Simulation summary

| crystal | system | method | remark | result |
|---|---|---|---|---|
| film of ZrOs2 on Si(110) | - | DFT (r2SCAN) | - | specific interface energy γi 0.13 J m⁻² |
| PtSn(10-11)/BaHCl(101) stack | - | r2SCAN+rVV10 | this method failed a lab check: work of separation | work per unit area to separate the interface into two free surfaces 0.91 J m⁻² |
| ZrO2 with a largely disordered PdY metal gate | - | r2SCAN with HSE06 band edges | a learned potential made the glass; doubtful | ΦBp 4.327 eV |
| interstitial lithium at a graded SiO2/Si(001) interface | 0.42×10¹⁴ per cm² | DFT (r2SCAN) | an idealized interface; this method failed its lab check | segregation energy from bulk Si -1.38 eV |
| film of CoSi2 on BAs(001) | - | DFT (r2SCAN) | - | specific interface energy γi 1.62 J m⁻² |
| As substituting for Si at the TiN(001)/Si(001) interface | 1.35×10¹⁴ per cm² | DFT (r2SCAN) | the reference site may not be converged; an idealized interface; this method failed its lab check | segregation energy from bulk Si -1.41 eV |
| Zr2Ni on GaN(0001) | - | r2SCAN with HSE06 band edges | this method failed its lab check | ΦBn 0.36 eV; ΦBp 2.79 eV |
| rhombohedral Ga2O3(01-12)/K2HgO2(101) stack | - | r2SCAN+rVV10 | - | work per unit area to separate the interface into two free surfaces 1.00 J m⁻²; shortest interatomic distance across the interface 1.92 Å; interface dipole 4.23 eV |
| film of VB on SiGe(100) | - | r2SCAN with HSE06 band edges | this method failed its lab check | ΦBn 0.60 eV; ΦBp 0.44 eV |
| YSe(100)/NiO(100) stack | - | r2SCAN+rVV10 | this method failed a lab check: work of separation | work per unit area to separate the interface into two free surfaces 1.73 J m⁻² |
| bilayer Ta3TeI7 | - | r2SCAN+rVV10 | - | energy per unit area required to separate the layers 0.26 J m⁻²; interlayer shear stiffness 12.8 GPa/nm; interlayer gap measured between outermost atom centers 3.114 Å |
| Pt(111) in contact with tetragonal zirconia-type ZrO2(101) | - | r2SCAN+rVV10 | this method failed a lab check: a work of adhesion's change between two substrates | reversible work per unit area to separate the interface into two free surfaces 1.31 J m⁻²; adhesion work (no more than twice the surface energy of the metal) 1.31 J m⁻²; contact angle θ 112 deg |
| film of Mo on BAs(110) | - | r2SCAN with HSE06 band edges | this method failed a lab check: a barrier's change between two contacts on one III–V crystal; this method failed a lab check: a barrier's change between two nitrides or other such compounds on Si or Ge | ΦBn 1.37 eV; ΦBp 0.40 eV |
| LaZn(110) on top of BaB2O4(11-20) | - | r2SCAN+rVV10 with HSE06 band edges | this method failed a lab check: a barrier's change between two metals on one substrate | ΦBn 1.16 eV; ΦBp 5.57 eV |
| V(110) on SnO2(110) (rutile structure) | - | r2SCAN+rVV10 with HSE06 band edges | the interface didn't stay intact | ΦBn 0.07 eV |
| β-AlIn0.25Ga0.75O3/β-Al0.25Ga1.75O3 on β-AlIn0.25Ga0.75O3(010) | - | a dielectric-dependent hybrid+SOC | this method failed a lab check: barrier for holes | valence band offset (β-AlIn0.25Ga0.75O3 relative to β-Al0.25Ga1.75O3) -0.123 eV |